Calculated properties

formula & case & functional & remark & ground-state QTAIM charge of N [e] & Bader charge of N with the core hole (hole charge included) [e] & adsorbate's uptake of Bader electrons in response to core ionisation (overstates the charge transfer) \\
\hline
bare Co(0001) surface & N atom (bonded to N, and to 3 Co of the surface) of intact adsorbed N2O, adsorption density 1.19 nm⁻² & r2SCAN on r2SCAN+rVV10 geometries & at best metastable, as a reacted form is lower & -0.66 & -0.82 & 0.89 \\